Calculated properties

Task: estimate the r2SCAN+D3(BJ) result for Sb at the Sn position in Cs2SnCl3Br (No. 107) (1/5 substitution).
Answer: net spin moment of the cell 1 μB and largest spin moment on one atom 0.369 μB

Q: What does SCAN give for a neutral Li vacancy in Na2LiTaS4 (P-42m) (32-atom cell)?
A: The net spin moment of the cell is 1 μB and the largest spin moment on one atom is 0.138 μB.

Task: estimate the r²SCAN result for La at the Zr position in ordered BaZr0.5Ti0.5O3 (No. 225) (1/4 substitution) (remark: doubtful).
Answer: net spin moment of the cell 1 μB and largest spin moment on one atom 0.098 μB

Task: estimate the Hartree-Fock result for Na substituting for Ca in Ca2CoSi2O7 (P-421m) (1 in 8).
Answer: net spin moment of the cell 13 μB and largest spin moment on one atom 2.803 μB

Task: estimate the r²SCAN result for Co at the Zn position in zinc aluminate spinel (1/4 substitution).
Answer: net spin moment of the cell 3 μB and largest spin moment on one atom 2.528 μB

Task: estimate the TPSS result for a neutral Mg vacancy in Na2MgC2O6 (R-3) (44-atom cell).
Answer: net spin moment of the cell 2 μB and largest spin moment on one atom 0.122 μB

Task: estimate the GGA-PBEsol result for Ga at the Zn position in zinc telluride (ZnTe) (3.7% Ga-doped) (remark: doubtful).
Answer: net spin moment of the cell 0.494 μB and largest spin moment on one atom 0.088 μB

Task: estimate the DFT-LDA result for P at the O position (6-fold site) in CsNaTiO3 (No. 63) (1/18 substitution).
Answer: net spin moment of the cell 1 μB and largest spin moment on one atom 0.895 μB

Task: estimate the GGA-PBEsol result for Ga substituting for Si in Sr3Fe3Si2NbO14 (P321) (1 in 6) (remark: not the ground state).
Answer: net spin moment of the cell 44 μB and largest spin moment on one atom 3.676 μB

Task: estimate the GGA-PBEsol result for Nb at the Si position in gamma-nickel orthosilicate (1/4 substitution).
Answer: net spin moment of the cell 15 μB and largest spin moment on one atom 1.518 μB

Task: estimate the r²SCAN result for Sb at the Cd position (site 1 of 2) in ordered Cd0.5Zn0.5S0.75Se0.25 (No. 160) (1/8 substitution).
Answer: net spin moment of the cell 0.926 μB and largest spin moment on one atom 0.285 μB

Task: estimate the BEEF-vdW result for N at the O position (site 3 of 3) in BeV2O6 (No. 5) (8.33% N-doped).
Answer: net spin moment of the cell 1 μB and largest spin moment on one atom 0.536 μB

Q: What does GGA-PBEsol give for Ga substituting for Cd (next to 4 S) in CdZn3S3Se (P3m1) (1 in 8) (remark: doubtful: the moment doesn't fit the electron count, so bands are partly filled on this k-mesh)?
A: The net spin moment of the cell is 0.751 μB and the largest spin moment on one atom is 0.147 μB.

Task: estimate the GGA-PBEsol result for Bi at the Hf position (site 1 of 3) in Hf3SnO8 (No. 3) (1/6 substitution) (remark: doubtful: the moment doesn't fit the electron count, so bands are partly filled on this k-mesh).
Answer: net spin moment of the cell 0.683 μB and largest spin moment on one atom 0.100 μB

Q: What does GGA-PBEsol give for a neutral Mg antisite on the Ga site (4-fold site) in ordered Mg0.5Zn0.5Ga2O4 (No. 12) (28-atom supercell)?
A: The net spin moment of the cell is 1 μB and the largest spin moment on one atom is 0.166 μB.

Task: estimate the rVV10 result for a neutral missing O atom (1-fold site) in nickel perrhenate (NiRe2O8) (No. 164) (33-atom supercell).
Answer: net spin moment of the cell 6 μB and largest spin moment on one atom 1.605 μB

Q: What does GGA-PBEsol give for Sb at the Zn position in BaZnSe2 (No. 84) (1/8 substitution)?
A: The net spin moment of the cell is 1 μB and the largest spin moment on one atom is 0.185 μB.

Q: What does optB86b-vdW give for a neutral Ga vacancy (site 2 of 2) in Ga2B3N5 (Cm) (30-atom cell) (remark: doubtful: the moment doesn't fit the electron count, so bands are partly filled on this k-mesh)?
A: The net spin moment of the cell is 1.417 μB and the largest spin moment on one atom is 0.398 μB.

Q: What does r²SCAN give for Pt at the Al position (next to 1 C and 3 N) in Al6C3N2 (No. 166) (1/24 substitution) (remark: doubtful: the moment doesn't fit the electron count, so bands are partly filled on this k-mesh)?
A: The net spin moment of the cell is 2.126 μB and the largest spin moment on one atom is 0.783 μB.

Task: estimate the BEEF-vdW result for a neutral H vacancy (site 2 of 2) in K3H2GeNO3 (P-1) (40-atom cell).
Answer: net spin moment of the cell 1.001 μB and largest spin moment on one atom 0.546 μB

Task: estimate the PBEsol+SOC result for a neutral missing O atom (3-fold site) in NiVO4 (No. 15) (36-atom supercell) (remark: doubtful: the moment doesn't fit the electron count, so bands are partly filled on this k-mesh).
Answer: net spin moment of the cell 6.135 μB, largest spin moment on one atom 0.982 μB and largest orbital moment on one atom, in size 0.099 μB

Task: estimate the r²SCAN result for Co at the Ta position in Ba2LaTaO6 (No. 148) (1/4 substitution).
Answer: net spin moment of the cell 2 μB and largest spin moment on one atom 1.585 μB

Q: What does r²SCAN give for Cd at the Ti position in orthorhombic BTO (25% Cd-doped) (remark: doubtful: the moment doesn't fit the electron count, so bands are partly filled on this k-mesh)?
A: The net spin moment of the cell is 1.698 μB and the largest spin moment on one atom is 0.156 μB.

Task: estimate the DFT-LDA result for a neutral missing Cs atom in ordered Cs0.5K0.5NaTe (No. 99) (24-atom supercell) (remark: doubtful).
Answer: net spin moment of the cell 0.005 μB and largest spin moment on one atom 0.000 μB

Q: What does GGA-PBEsol give for a neutral missing Ge atom (site 3 of 4) in ordered Si0.5Ge0.5 (No. 146) (48-atom supercell) (remark: doubtful)?
A: The net spin moment of the cell is 0.194 μB and the largest spin moment on one atom is 0.016 μB.

Q: What does r²SCAN give for In at the Ge position (3-fold site) in ZrGe2N4 (No. 160) (1/8 substitution)?
A: The net spin moment of the cell is 0.993 μB and the largest spin moment on one atom is 0.088 μB.

Task: estimate the r2SCAN+rVV10 result for Nb at the Mg position in antifluorite magnesium silicide (6.25% Nb-doped) (remark: doubtful: the moment doesn't fit the electron count, so bands are partly filled on this k-mesh).
Answer: net spin moment of the cell 2.781 μB and largest spin moment on one atom 1.616 μB

Q: What does r2SCAN+rVV10 give for Cu at the Ge position in spinel magnesium orthogermanate (25% Cu-doped)?
A: The net spin moment of the cell is 3 μB and the largest spin moment on one atom is 1.106 μB.

Q: What does GGA-PBEsol give for W at the Si position (site 4 of 8) in 24R-silicon carbide (12.5% W-doped) (remark: doubtful)?
A: The net spin moment of the cell is 0.113 μB and the largest spin moment on one atom is 0.021 μB.

Q: What does MS-B86bl give for Ga at the Zn position in Mg3Cd2ZnS6 (No. 156) (1/4 substitution) (remark: doubtful: the moment doesn't fit the electron count, so bands are partly filled on this k-mesh)?
A: The net spin moment of the cell is 0.778 μB and the largest spin moment on one atom is 0.210 μB.

Q: What does GGA-PBEsol give for Zr at the Sc position in scandium dioxide (ScO2) (No. 12) (1/8 substitution)?
A: The net spin moment of the cell is 1 μB and the largest spin moment on one atom is 0.211 μB.

Q: What does LDA+U give for neutral interstitial O in MnCr2Se4 (No. 227) (28-atom supercell)?
A: The net spin moment of the cell is 44 μB and the largest spin moment on one atom is 4.511 μB.